Computed values

| Crystal | Symmetry | System | Method | Lattice contribution to the thermal conductivity [W/m·K] | κL (isotopically pure) [W/m·K] | Phonon thermal conductivity κph in grains of size 100 nm [W/m·K] | Phonon thermal diffusivity [mm²/s] | ρc_v [MJ/(m³ K)] | Heat-capacity-weighted anharmonic phonon linewidth as a percentage of frequency |
|---|---|---|---|---|---|---|---|---|---|
| SnRuMnTa | F4̄3m, cubic | at 600 K | DFT (r2SCAN) | 9.2 | 9.4 | 6.8 | 3.4 | 2.68 | 0.91 |